{"compound": "gaseous NiPr2⁻", "system": "singlet, anion of: diisopropylaminyl radical", "method": "ωB97X-D3(BJ)", "least positive Hirshfeld partial charge among the CH3 groups [e]": -0.11, "highest q_Hirshfeld among the CH3 groups [e]": -0.10, "net Hirshfeld charge on each CH fragment [e]": -0.07, "N partial atomic charge (Hirshfeld) [e]": -0.43}
{"compound": "gaseous Hmmp", "system": "name: 1-methoxy-2-methyl-2-propanol", "method": "ωB97X-D3(BJ)", "least positive Hirshfeld partial charge among the CH3 groups [e]": 0.00, "highest q_Hirshfeld among the CH3 groups [e]": 0.11, "partial charge (Hirshfeld) of the O not bound to any H [e]": -0.17, "Hirshfeld group charge of CH2 [e]": 0.08, "partial charge (Hirshfeld) of the C not bound to any H [e]": 0.05, "Hirshfeld group charge of OH [e]": -0.09}